We ran optB88-vdW on W substituting for Hf in tetragonal SrHfO3 (space group I4/mcm) (1 in 6) (remark: doubtful: it includes the strain energy of another functional's geometry) and found that its substitutional energy is 5.96 eV.
We ran DFT-HSE06 on Zn replacing Si (ZnSi) in β-NaFeO2-type magnesium silicon nitride (1/8 substitution) and found that its lattice parameter along the a axis is 5.363 Å, its unit cell dimension b is 6.464 Å, its unit cell dimension c is 5.003 Å, its average distance from the impurity site to the 4 nearest atoms is 1.979 Å and its atomic volume change ΔΩ/Ω0 is 2.534 %.
We ran HSE12s on CaNi8 (space group I4/mmm) and found that its largest single-site spin moment (m_max) is 0.913 μB.
We ran DFT-HSE06 on CsRbCu₂F₆ (space group I422) and found that its Hill shear modulus is 18.98 GPa, its modulus of elasticity (Hill average) is 47.15 GPa, its max. Γ phonon freq. (computed cell) is 531.3 cm⁻¹, its formation energy referenced to the I4/mcm phases of CsCuF₃ and RbCuF₃ is 6.141 meV per atom, its Poisson's ratio νH in the Hill approximation is 0.242 and its speed of sound (longitudinal, polycrystalline) is 3.458 km s⁻¹.
When a neutral Y vacancy (13-fold site) in Y8CTe4Se3 (space group R-3m) (32-atom cell) is calculated with DFT-r2SCAN, the maximum host-atom displacement Δr_max is 0.329 Å.
We ran DFT-HSE06 on the ordered In₀.₈Ga₀.₂Te(010) surface (space group Immm) (slab thickness = 9.2 Å) and found that its WF is 4.59 eV.
When Ge replacing Si (GeSi) in Al₂SiSe (space group I-42d) (1/8 substitution) is calculated with DSH, the calculated largest energy gap near the Fermi level is 1.948 eV and the calculated occupied-unoccupied gap is 1.948 eV.
We ran DFT-PBEsol on TiNb₂Si₂ (space group P4/mbm) and found that its calculated energy band gap is 0.00 eV.